First-principles data

MoF6 adsorbed on the α-cristobalite SiO2 (101) surface with 2.4 OSiMe3 nm⁻² and 2.4 OH nm⁻² (intact molecule, surface coverage 0.61 nm^-2) was studied in RPA@PBEsol//r2SCAN+rVV10 (remark: not checked against measurements; one of several forms of this termination), where its adsorbate binding energy Eb (more negative = stronger binding) equals -0.18 eV.